At the DFT (r2SCAN) level, Ti2VCo3B3 [Amm2] shows a highest magnetic moment on any atom of 1.17 μ_B, a saturation magnetization of 0.00 T, a magnitude of the spin polarization at the Fermi level of 0.0 % and a ferromagnetic stabilization energy relative to the lowest competing magnetic order of -11 meV per magnetic atom.

At the DFT (r2SCAN) level, Ca$_2$AgBiS$_4$ [#13] shows a mean atomic volume of 22.8 Å3/atom.